Computed values

| formula | space group | system | theory | remark | result | measured |
|---|---|---|---|---|---|---|
| tetragonal CaScTiPt2(100) surface | I-4m2, #119 | film 10.9 angstroms in thickness | HSE | - | electronic DOS in a window of about ±0.2 eV centered on the Fermi energy 0.673 states/eV per atom | - |
| orthorhombic BaMg5Pt2 | Immm, #71 | - | GGA-PBEsol | without LO-TO splitting | maximum zone-center phonon frequency (no LO-TO splitting) 332 cm⁻¹ | - |
| cubic Cu4PdO8 | F-43m, #216 | - | MACE-MPA-0 (machine-learned potential) | - | volume 11 Å^3/atom | - |
| rhombohedral LaYBiTe | R3m, #160 | - | r²SCAN | - | lattice parameter a 4.538 Å; cell length c 22.18 Å; ρ_calc 7.105 g/cm^3; nearest-neighbor distance averaged over all atoms 3.170 Å; smallest interatomic separation 3.136 Å | - |
| A15 V3Sn | - | In substitutional on vanadium, substituted fraction x = 1/24 | r²SCAN | - | electronic DOS in a window of about ±0.4 eV centered on the Fermi energy 0.985 states/eV per atom | - |
| orthorhombic SrSnO3 | Pnma | Mg substituting for Sr, 1 in 8 | WC | - | calculated max. energy gap near E_F 1.832 eV; calculated HOMO-LUMO gap 1.832 eV | SrSnO3 (Pnma): optical gap = 3.88 eV (298 K, direct allowed transition, undoped, UV-visible absorption) |
| monoclinic PtNiCu6 | C2/m, #12 | - | GGA-PBEsol | - | lowest Γ-point phonon frequency excluding acoustic modes (imaginary reported as negative) 94.30 cm⁻¹ | - |
| monoclinic MgHgZn2S4 | Cm, #8 | - | r²SCAN | - | volume 22 Å^3/atom | - |